Calculated properties

Crystal; Symmetry; Theory; ΔE_f [eV per atom]
Cu16ZnGa15Se16S15I; P1; r2SCANh; -0.67
As₁₅Te₂S₁₆Br₁₅; P1; HSE06+D3; -0.27